Calculated properties

Formula; System; Functional; Remark; Bader atomic charge of the Cu atom taking part in the reaction, at the transition state [e]; Bader atomic charge of the Ru atom taking part in the reaction, at the transition state [e]; Bader atomic charge of the C atom taking part in the reaction, at the transition state [e]
bare Cu(111); "reaction Ru(tmm)(CO)3 → Ru(tmm)(CO)2* + CO* (Ru(tmm)(CO)3 = tricarbonyl(trimethylenemethane)ruthenium) at a full inhibitor layer of 1-hexene (bound by BuCHCH2 → C6H11* + ½ H2; 2.7 per nm²), less one molecule per cell,, 1.48 nm² cell"; r2SCAN+rVV10; "an unconfirmed saddle; the inhibitors move aside, over an unknown barrier"; 0.12; 0.74; 0.70